Formula	Space group	System	Method	Result	observed
zinc-blende ZnTe	-	strained +3.6% in shear between [110] and [001]	HSE06 hybrid DFT	mean electron mass 0.11 m_e	unstrained ZnTe (cubic, F-43m): electron mass = 0.122 m_e
NbAlCa2O6	C2/m	-	DFT (PBEsol)	hole mass (harmonic mean over directions) 1.894 m_e	-
ScCa2SbO6	Fm-3m	-	r2SCAN meta-GGA	volume 12.7 Å³/atom	-
Al5GaInAs7	R3m	in the InGaAl5P7 lattice	HSE06 hybrid DFT	calculated band gap 1.31 eV	-